DFT results

Task: estimate the r2SCAN+U with independent particles and HSE06's gap, where absorption reaches 1 per μm result for Cs$_{4}$MnF$_{6}$ (R-3c, no. 167) (gap: HSE06, wavelength: 589, thickness: 500) (remark: 0.87 eV above the gap).
Answer: photon energy at which the absorption coefficient reaches 1 μm⁻¹ 5.41 eV